Computed values

RhNiSb (P4/nmm, #129) by r2SCAN+rVV10 -> V/N 15.1 Å³ per atom
RuPt3 (Pm-3m, #221) by DFT-LDA -> V/N 14.4 Å³ per atom